Task: estimate the LAK result for InAlO3 (R3m, #160) (-3.6% isotropic strain within the (11-20) plane).
Answer: strain energy per atom 30.48 meV per atom and average of the two in-plane principal stresses (tension taken as positive) -11.79 GPa

Task: estimate the RPA@r2SCAN result for TaNbVN3 (P-6, #174).
Answer: E_f -1.1 eV atom⁻¹